{"formula": "surface-chlorinated monoclinic HfO2(-111), Cl coverage 2.3 terminal + 6.9 bridging per nm²", "case": "recoil ejection of HfCl from the surface, Hf at z_top − 2.16 Å (z_top = highest atom), HfCl kicked as one unit along the outward normal with its shared ligands, bonded to the surface via 4 Hf-O, 2 Hf-Cl and 2 Cl-Hf, A = 1.31 nm², T = 0 K", "xc": "r2SCAN molecular dynamics", "remark": "not checked against measurements; may be off, as the trajectory didn't conserve energy well", "estimated outward kinetic energy of the ejected HfCl2O after a recoil of 22.87 eV [eV]": 1.24}